Calculated properties

## Ga3Al2PAs4 in Cm, monoclinic, (010) facet, film 4.0 angstroms in thickness
HISS+SOC results
calculated energy band gap: 2.7 eV

## La3Pd2CuAl3 in P-62m, hexagonal
MACE-MPA-0 (machine-learned potential) results
incompressibility: 64 GPa

## Ti3Al2 in R-3m, Hf substituting for Ti (next to 7 Al and 7 Ti), 1 in 21
PET-OMat-S (machine-learned potential) results
ΔE_sub: 0.2 eV

## Cs2AuH5 in I4mm
PBEsol results
elastic constant C13: 8.97 GPa
elastic constant C33: 18.46 GPa
elastic constant C44: 5.25 GPa
ν_VRH: 0.311
speed of sound (longitudinal, polycrystalline): 2.055 km s⁻¹
speed of sound (shear waves, polycrystal): 1.076 km s⁻¹